Simulation summary

Compound  Symmetry  experimental value  Theory  Shear modulus of elasticity [GPa]  Young's modulus [GPa]
kusachiite (bismuth cuprate)  -  -  r²SCAN+U+rVV10  29  76
Zn2TeSe  R3m  -  r²SCAN  27  70
maximum microcline (KAlSi3O8)  -  shear modulus = 28.1 GPa (microcline, single crystal, 298 K); KAlSi3O8 (orthoclase, C2/m): Young's modulus = 63.6 GPa (isotropic mean value for mineral)  r²SCAN  31  80
B2 LaMg  Pm-3m  -  r²SCAN  21  52